First-principles data

cesium vanadium trioxide (CsVO₃) (space group Pbcm)
functional: DFT-r2SCAN
elastic constant (C44): 18.8 GPa
elastic constant (C55): 10.9 GPa
elastic constant (C66): 12.3 GPa

Tl₃La₂ScS₆ (space group C2/m)
functional: r2SCAN+rVV10 shifted to the HSE06 gap
calculated onset above band gap: 0.87 eV
onset of direct absorption at 10 per μm: 3.49 eV
direct absorption at 589 nm: 0.00 per μm
efficiency of an ideal solar cell 0.5 μm thick by direct absorption: 4.9 %

CaCuScTeS2 (space group Cmcm)
functional: DFT-r2SCAN
mean electron mass: 0.94 electron masses

Ce₃CuSnS₇ (space group P6₃)
functional: DFT-r2SCAN
bulk modulus: 54 GPa